First-principles data

1. Rb2LaAgI6 [P-3m1]: optB88-vdW calculated minimum vertical band gap 2.313 eV
2. Na3Ca3P2Sb [P-62m]: GGA-PBEsol electron band mass 0.22 m0
3. YAgGa2Al [F222]: GGA-PBEsol mean density of states in a window of roughly ±0.4 eV centred on E_F 0.230 states/eV per atom
4. NbAu2 [P6/mmm]: rMS-RPBEl mean density of states in a window of roughly ±0.2 eV centred on E_F 0.316 states/eV per atom, average Fermi velocity 6.266 10⁵ m/s